Calculated properties

We ran PBEsol on ordered PbZnSe0.5S0.5Te (P3m1) and found that its hole mass (harmonic mean over directions) is 0.487 m_e.
We ran PBEsol on Sr$_{3}$ZrTi$_{2}$O$_{9}$ (P4/mmm, tetragonal) and found that its hole mass (harmonic mean over directions) is 1.401 m_e.